an additional O atom in a-Cu50Zr50 (mean across models, saddle point controlling the easiest unbounded migration path) was studied in r2SCAN (remark: a learned potential made the glass), where its distance from O to the nearest host atom equals 2.04 Å and its oxygen coordination number equals 4.